First-principles data

Li3AlGa2O6 [Cm] was studied in HSE06, where its calculated widest gap near the Fermi level equals 2.845 eV and its calculated gap between filled and empty levels equals 2.845 eV. Within r²SCAN, a (100)-oriented surface of CdSn4Se5 [I4/m] (14.0 Å film) is found to have an ionization energy of 4.3 eV. TaWMo [Fmm2] was studied in MACE-MPA-0 (machine-learned potential), where its energy of formation equals -0.1 eV/atom. Rb2PdSSe [Cmc2_1] was studied in MS-PBEl (remark: doubtful), where its hole mass (harmonic mean over directions) equals 1.472 m_e. Within PET-OMat-S (machine-learned potential), a neutral Li interstitial in SrHfO3 [R-3] (30-atom cell, from the pure elements) is found to have a defect formation energy of -0.1 eV. Within TPSSh, a neutral Se self-interstitial (Se_i) in AgCuIn2Se2Te2 [C2] (32-atom cell) is found to have a calculated widest gap near the Fermi level of 0.771 eV and a calculated gap between filled and empty levels of 0.771 eV. Within optPBE-vdW, a (11-20)-oriented surface of KLuO2 [P6_3/mmc] (8.4 Å film) is found to have an electron affinity of 1.8 eV. Cr at the Mo position (Cr_Mo) in Nb2MoSi2 [P4/mbm] (1 in 6) was studied in r²SCAN, where its substitution energy equals 0.4 eV. Sc5ZrRh6 [Cmmm] was studied in v2-sregTM, where its density of states within about 0.4 eV of the Fermi level equals 0.517 states/eV per atom. A neutral vacant Al site (Va_Al) (next to 4 P) in Ga3Al3P4As2 [Cm] (36-atom cell, from the pure elements) was studied in optB88-vdW (remark: doubtful: it includes the strain energy of another functional's geometry), where its defect formation energy equals 4.8 eV. Within r²SCAN, a (001)-oriented surface of WRh3 [Pmmn] (4.7 Å film) is found to have a density of states within about 0.2 eV of the Fermi level of 1.387 states/eV per atom. Within HISS, Sc5MnCu4 [P4/mmm] is found to have a density of states within about 0.2 eV of the Fermi level of 0.514 states/eV per atom, a spin polarisation near the Fermi level of -0.06 % and a largest spin moment on one atom of 4.087 μB.